Simulation summary

Within HSE06 on r2SCAN geometries, an O atom (bonded to 2 In and 1 Ga; to 3 In and 1 Ga without the defect; 3.96 Å from the defect) at interstitial H (charge -1; as a hydroxyl; nearest metals In at 2.4 Å, Ga at 2.5 Å, In at 2.5 Å, In at 2.7 Å and Ga at 3.0 Å) in amorphous indium-gallium oxide (1:1 In:Ga) (remark: such values missed their lab check; a learned potential made the glass; metals trap two of the electrons, and in HSE06 such forms are almost never as stable as charge +1; includes a lasting rearrangement of the glass) is found to have a quadrupole coupling C_Q of ¹⁷O of 4.95 MHz.
Within rev-vdW-DF2, AlH$_{3}$(N(CH$_{3}$)$_{3}$)(ads) → AlH$_{2}$(N(CH$_{3}$)$_{3}$)(ads) + H(ads) on RuAl(100) (Al-terminated) (remark: this method missed its lab check) is found to have an activation barrier from the adsorbed reactant of 0.88 eV and an energy of the transition state relative to the gas-phase reactant of -1.23 eV.
the gas-phase reaction MgCp(nPr) → MgCp + nPr was studied in a collision-limit estimate on ωB97M-V//PBE0-D3(BJ) (remark: not checked against measurements), where its log10 of an upper bound on the high-pressure rate constant in s⁻¹ (200 °C) equals -10.1, its log10 of an upper bound on the high-pressure rate constant in s⁻¹ (300 °C) equals -5.1 and its log10 of an upper bound on the high-pressure rate constant in s⁻¹ (400 °C) equals -1.6.
Within LDA on r2SCAN+rVV10 geometries, a free-standing (001) film of 6 cation layers cut from polar orthorhombic (Pca21) HfO2 (polar axis c, 1×2 cell, with 2 × (OH⁻ added on the positive face and H⁺ added on the negative face), doped with 1 Be for Hf and 1 O vacancy per 52 Å² cell, dopants in the middle layers) (remark: not checked against measurements; the doped film is only metastable; sensitive to the arrangement of H; its sign can depend on which middle layer the dopants took) is found to have a change on doping in the vacuum-level step (polarization's positive face minus polarization's negative face) of 0.47 eV.
Within PBE0-D3(BJ)//ωB97X-D3(BJ), the gas-phase dissociative ionization e⁻ + InH2(NEt2) → InH(NEt2)⁺ + H + 2 e⁻ (remark: not checked against measurements) is found to have a thermochemical threshold energy at 0 K of 8.88 eV.
Within RPBE//rev-vdW-DF2, SiClN(CH$_{3}$)$_{2}$ on (110)-oriented tetragonal MoSi$_{2}$ with a mixed Mo/Si terminating layer (remark: the same calculation in rev-vdW-DF2 missed its lab check) is found to have a formation energy (against CH4(g), NH3(g), SiH4(g), HCl(g) and H2(g)) of 0.85 eV.
Within one-shot HSE06 on r2SCAN+rVV10 orbitals and geometries, a free-standing (001) film of 6 cation layers cut from polar orthorhombic (Pca21) ZrO2 (polar axis c, with 3 H2O taken up on each face per 27 Å² cell, faces named by its polarization as cut) (remark: not checked against measurements; the film left that phase as it relaxed, and what it became depends on the search; some molecules are loosely bound and turn easily; sensitive to the arrangement of H; the k-mesh can miss a band edge) is found to have an ionisation energy (polarization's positive face) of 6.80 eV, an ionisation energy (polarization's negative face) of 5.96 eV, an electron affinity (polarization's positive face) of 1.55 eV, an electron affinity (polarization's negative face) of 0.71 eV and a theoretical band gap (counting any surface states) of 5.25 eV.
the gas-phase reaction ScCl2(NHMe) → ScCl2 + NHMe was studied in a collision-limit estimate on r2SCAN-D4//PBE0-D3(BJ) (remark: not checked against measurements), where its log10 of an upper bound on the high-pressure rate constant in s⁻¹ (200 °C) equals -23.6, its log10 of an upper bound on the high-pressure rate constant in s⁻¹ (300 °C) equals -16.2 and its log10 of an upper bound on the high-pressure rate constant in s⁻¹ (400 °C) equals -11.1.
An ordered monolayer of the phosphonic acid C4H11O3P (R-PO(OH)2 → RPO3H* + ½ H2, R = butyl) on unmodified ruthenium (0001) (packing density 4.54 molecules/nm², 2 per supercell) was studied in rev-vdW-DF2, where its number of gauche bonds in the tails equals 0 per cell, its mean number of bonds to the surface equals 3 per molecule and its mean bond length from the molecule's O to the surface's Ru equals 2.23 Å.
interstitial O in amorphous In-Ga-Zn oxide (In:Ga:Zn = 1:2:1) (mean over sites, Fermi level at the conduction band minimum, against ½O2) was studied in HSE06 (relaxed in HSE06) (remark: a learned potential made the glass; not checked against measurements, and a related check on crystals missed), where its formation energy (charge 0) equals 0.93 eV, its formation energy (charge -1) equals 0.25 eV and its formation energy (charge -2) equals -1.40 eV.
the gas-phase reaction SiMe3(CH2SiMe3) → SiMe3 + CH2SiMe3 was studied in PBE0-D3(BJ), where its Si-C distance to the leaving ligand in the reactant equals 1.877 Å, its total Wiberg-Mayer bond order to the leaving ligand equals 0.88, its relaxed force constant of the bond that breaks equals 273 N/m, its Bader charge on the leaving ligand in the reactant equals -0.71 e and its electronic dissociation energy to unrelaxed fragments equals 428 kJ/mol.
An ordered monolayer of the thiol C8H18S (R-SH → RS* + H*, R = octyl, H* on a surface anion) on bare rutile SnO2(110) (packing density 4.66 molecules/nm², 2 per supercell) was studied in r2SCAN+rVV10 on rev-vdW-DF2 geometries (remark: not checked against measurements; sensitive to the slab's thickness; the slab's gap closes, so charge may pass between its sides), where its reaction energy per molecule (from the uncoated surface and the gas, negative if favourable) equals -1.99 eV.